First-principles data

formula  space group  system  functional  result
La3Ru  No. 62  Pt_{Ru} center, 1 in every 8 substituted  r2SCAN  lattice constant a 7.303 Å; lattice constant b 10.07 Å; lattice constant c 6.809 Å; mean distance from the doped site to its 6 nearest neighbours 3.019 Å; change in volume per atom 0.343 %
HfZr5In6  No. 71  -  r2SCAN  lattice constant a 4.434 Å; lattice constant b 8.885 Å; lattice constant c 13.31 Å
PdRuF6  R-3  -  r2SCAN  lattice constant a 5.030 Å; lattice constant c 14.19 Å
NbMoSeTe3  No. 156  -  r²SCAN+rVV10  lattice constant a 3.562 Å; lattice constant c 13.85 Å
CuGa2Te4  I-42m  -  r2SCAN  lattice constant a 5.751 Å; lattice constant c 12.46 Å
Cd3Zn2S4Te  No. 44  -  HSE06  lattice constant a 4.108 Å; lattice constant b 4.145 Å; lattice constant c 29.26 Å
Ir3PtGe4  Pm  As substituting for Ge (next to 4 Ir and 2 Pt), 1 in 16  r2SCAN  lattice constant a 5.569 Å; lattice constant b 3.613 Å; lattice constant c 6.275 Å; mean distance from the doped site to its 6 nearest neighbours 2.541 Å; change in volume per atom 0.117 %
BaOsF6  No. 166  Sr_{Ba} center, 1 in every 4 substituted  r2SCAN  lattice constant a 7.480 Å; lattice constant c 7.148 Å; mean distance from the doped site to its 12 nearest neighbours 2.743 Å; change in volume per atom -2.315 %